{"formula": "CaAu4Al8Si", "sg": "P4mm", "case": "neutral Au vacancy (site 1 of 4), 28-atom cell, from the pure elements", "xc": "r²SCAN+rVV10", "formation enthalpy [eV]": 2.96}
{"formula": "In2TeSe", "sg": "No. 164", "xc": "GW (G0W0 from HSE06)", "computed band gap [eV]": 1.20}
{"formula": "La3MnAlS7", "sg": "No. 173", "case": "La-site Y, on 1 of 6 sublattice sites", "xc": "PET-OMat-S (machine-learned potential)", "remark": "not the ground state", "energy of substitution [eV]": 0.50}
{"formula": "(11-20)-oriented Cu2FeAlO4 surface", "sg": "No. 164", "case": "7.0 Å thick film", "xc": "r²SCAN+rVV10", "largest on-site spin moment [μB]": 3.999}
{"formula": "(010)-oriented MgCu2In2S5 surface", "sg": "No. 8", "case": "3.9 Å thick film", "xc": "r2SCAN", "E_vac − E_CBM [eV]": 3.93}
{"formula": "(100)-oriented Ag2CuSbSe4 surface", "sg": "No. 121", "case": "14.3 Å thick film", "xc": "HSE06", "computed band gap [eV]": 0.00}
{"formula": "Sr2Ti2AsSbOF2", "sg": "No. 107", "case": "O-site Cl, on 1 of 4 sublattice sites", "xc": "PBEsol", "DOS near E_F (about ±0.4 eV) [states/eV per atom]": 0.410}
{"formula": "(010)-oriented LaMoO4 surface", "sg": "No. 15", "case": "5.7 Å thick film", "xc": "HSE06", "computed band gap [eV]": 1.92}